Calculated properties

* an extra Sr atom in organosilicate glass (SiCOH) with one methyl group to each Si, charge +1, mean over cells' lowest sites: r²SCAN (remark: this method missed its lab check; the glass is a bond-switching model) nearest-neighbor distance of Sr 2.47 Å